TiAl3-type NbGa$_{3}$ | GGA-PBE | density of states within about 0.2 eV of the Fermi energy: 0.162 states/eV per atom | Fermi velocity averaged over the Fermi surface: 3.384 10⁵ m/s | c-axis Drude plasma frequency: 2.323 eV | ρ$_{0λ}$ averaged over transport directions: 47.44 10⁻¹⁶ Ω m² | c-axis resistivity–mean free path product: 37.11 10⁻¹⁶ Ω m²
SnSi$_{2}$CGe$_{2}$ (Imm2, orthorhombic) | GGA-PBE | density of states within about 0.2 eV of the Fermi energy: 0.017 states/eV per atom